{"compound": "rutile GeO2", "system": "input structure in space group 58, Pnnm", "method": "MACE-MPA-0 (machine-learned potential)", "relative energy vs. the Pbcn polymorph [meV/atom]": -34.11}
{"compound": "anatase (O2Ti)", "method": "DFT (PBE)", "remark": "doubtful: it includes the strain energy of another functional's geometry", "relative energy vs. the Pbcn polymorph [meV/atom]": -27.51}